Simulation summary

[PBE0-D3(BJ)/SMD//B3LYP-D4] aqueous-phase reaction of Al(OH)₂(NHAlF₂(H₂O))(H₂O) with H₂O₂ to give AlF₂(OOH)(H₂O) and Al(OH)₂(NH₂)(H₂O), undissociated species, c = 1 mol/L, pure H2O as implicit solvent only (remark: checked against only a few measurements): Gibbs free energy of reaction at 25 °C = -2.8 kJ/mol
[PBE0-D3(BJ)/SMD//B3LYP-D4] aqueous reaction with reactants NH₂OH and SiH₃(GeH₃) and products SiH₃(ONH₂) and GeH₄, undissociated species, c = 1 mol/L, pure H2O as implicit solvent only (remark: checked against only a few measurements): Gibbs free energy of reaction at 25 °C = -40.9 kJ/mol